Simulation summary

Crystal  Space group  Theory  Result
CaTiAs2  R-3m, rhombohedral  r2SCAN meta-GGA  D_calc 4.66 g/cm3; energy above the convex hull of competing phases -10 meV/atom; cohesive energy E_c 4.31 eV per atom; density of states at the Fermi energy 0.20 per eV per atom
Cu3In(001) slab  Pmmn, orthorhombic  r2SCAN meta-GGA  surface energy per unit area 1.0 J/m2
Ti2TaSi6  C222  r2SCAN meta-GGA  ΔE_f -0.5 eV per atom
B82-Zr2Al  P63/mmc  DFT (PBEsol)  volume per atom 20 Å³ per atom
Li5SbO5  C2/m, monoclinic  r2SCAN+rVV10  ΔE_f -2.1 eV per atom
BaAgZn(0001) slab  P-6m2, hexagonal  r2SCAN meta-GGA  surface energy per unit area 0.6 J/m2
KAg2SbS4  P3_221, trigonal  DD-RSH-CAM with spin-orbit coupling  calculated energy by which the lowest direct gap exceeds the band gap with the DD-RSH-CAM functional 0.15 eV
Zn2OS  I-42d  r2SCAN meta-GGA  bulk modulus 108 GPa